DFT-r2SCAN run on NbPt8 in I4/mmm finished: L* (CIELAB colour) = 84, CIELAB a* = 0.00, b* value = -2, chroma C* = 2
DFT-r2SCAN run on trigonal Pt2IrMg7 in P3m1 finished: L* (CIELAB colour) = 85, CIELAB a* = -1, b* value = 3, chroma C* = 4
DFT-r2SCAN run on cubic Pd3CrH in Pm-3m finished: L* (CIELAB colour) = 73, CIELAB a* = 5, b* value = 1, chroma C* = 5
DFT-r2SCAN run on ZrV5Mo6 in Immm finished: L* (CIELAB colour) = 82, CIELAB a* = -1, b* value = 3, chroma C* = 4
DFT-r2SCAN run on L12 Pb3Pu finished: L* (CIELAB colour) = 88, CIELAB a* = -1, b* value = 5, chroma C* = 5
DFT-r2SCAN run on orthorhombic Au5Pt3 in Cmmm finished: L* (CIELAB colour) = 82, CIELAB a* = 2, b* value = 4, chroma C* = 5
DFT-r2SCAN run on trigonal Pd2AgTe3 in P-3m1 finished: L* (CIELAB colour) = 82, CIELAB a* = 2, b* value = -1, chroma C* = 2
DFT-r2SCAN run on tetragonal SnGa3Cu4Y2 in P-4m2 finished: L* (CIELAB colour) = 77, CIELAB a* = -1, b* value = 5, chroma C* = 5
DFT-r2SCAN run on tetragonal ZnCuZr4 in I422 finished: L* (CIELAB colour) = 82, CIELAB a* = -1, b* value = 5, chroma C* = 5
DFT-r2SCAN run on Hf5Sn2 in Cmcm finished: L* (CIELAB colour) = 77, CIELAB a* = -1, b* value = 3, chroma C* = 3
DFT-r2SCAN run on monoclinic Ti2Sc2N3 in C2/m finished: L* (CIELAB colour) = 74, CIELAB a* = -5, b* value = 5, chroma C* = 7
DFT-r2SCAN run on tetragonal Pt6RhW in I4/mmm finished: L* (CIELAB colour) = 87, CIELAB a* = -1, b* value = 3, chroma C* = 3